We ran Hartree-Fock on Y substituting for Ca in CaCuF5 (C2/c) (1 in 4) (remark: not the ground state) and found that its total magnetization of the cell is 7 μB and its highest spin magnetic moment among all atomic sites is 1.777 μB.